DFT results

Task: estimate the r²SCAN result for tetragonal AgCaSr2Ba (space group P4/mmm, no. 123).
Answer: Drude plasma energy ħΩ_p 2.63 eV, square root of the mean-square Fermi velocity 4.14 ×10⁵ m/s, resistivity–mean free path product (ρλ) 31.6 ×10⁻¹⁶ Ω m², lowest plasma frequency ωp 2.61 eV, plasma frequency along the direction where it is highest 2.65 eV and ρλ product along the best axis 31.5 ×10⁻¹⁶ Ω m²

Task: estimate the r²SCAN result for Cu3Ag4 (space group I4/mmm).
Answer: Drude plasma energy ħΩ_p 8.22 eV, square root of the mean-square Fermi velocity 11.9 ×10⁵ m/s, resistivity–mean free path product (ρλ) 8.93 ×10⁻¹⁶ Ω m², lowest plasma frequency ωp 8.20 eV, plasma frequency along the direction where it is highest 8.27 eV and ρλ product along the best axis 8.69 ×10⁻¹⁶ Ω m²

Task: estimate the r²SCAN result for cubic Pt4LaSi12 (space group Im-3, no. 204).
Answer: Drude plasma energy ħΩ_p 3.89 eV, square root of the mean-square Fermi velocity 4.15 ×10⁵ m/s and resistivity–mean free path product (ρλ) 15.3 ×10⁻¹⁶ Ω m²

Q: What does r²SCAN give for tetragonal Ru5MoY2B2 (space group P4/mbm, no. 127)?
A: The Drude plasma energy ħΩ_p is 3.58 eV, the square root of the mean-square Fermi velocity is 3.74 ×10⁵ m/s, the resistivity–mean free path product (ρλ) is 15.6 ×10⁻¹⁶ Ω m², the lowest plasma frequency ωp is 2.86 eV, the plasma frequency along the direction where it is highest is 4.70 eV and the ρλ product along the best axis is 9.26 ×10⁻¹⁶ Ω m².